Calculated properties

Q: What does r²SCAN give for Ag$_3$PdF$_8$ (space group R$\bar{3}$m)?
A: The magnetic moment is 0.08 μB per atom.

Task: estimate the r²SCAN result for MoMn$_2$PtN (space group P4/mmm).
Answer: magnetic moment 0.00 μB per atom

Task: estimate the r²SCAN result for V$_6$W$_2$Al (space group C2/m).
Answer: magnetic moment 0.00 μB per atom

Task: estimate the r2SCAN+rVV10 result for Tl$_2$TcCl$_6$ (space group P$\bar{3}$m1).
Answer: magnetic moment 0.00 μB per atom

Task: estimate the r²SCAN result for Eu(SO$_4$)(OH) (space group P2$_1$/c).
Answer: magnetic moment 0.75 μB per atom

Task: estimate the r²SCAN result for VMn3Rh4 (space group Pmmm).
Answer: magnetic moment 1.77 μB per atom

Task: estimate the r2SCAN+U+rVV10 result for Rb$_3$Tl$_3$CuCl$_8$ (space group C2/m).
Answer: magnetic moment 0.07 μB per atom

Task: estimate the r2SCAN+rVV10 result for C$_6$H$_{10}$Br$_4$FeN$_2$ (space group P2$_1$/m).
Answer: magnetic moment 0.00 μB per atom

Task: estimate the r2SCAN+U+rVV10 result for Na$_2$TlTiBr$_6$ (space group P1).
Answer: magnetic moment 0.10 μB per atom

Q: What does r2SCAN+U give for Tl$_2$SrMnF$_6$ (space group Pmmn)?
A: The magnetic moment is 0.50 μB per atom.

Q: What does r²SCAN give for CsCa(CO$_3$)$_2$ (space group C2/c)?
A: The magnetic moment is 0.10 μB per atom.

Q: What does r2SCAN+rVV10 give for Hg$_3$MnS$_4$ (space group Pmn2$_1$)?
A: The magnetic moment is 0.00 μB per atom.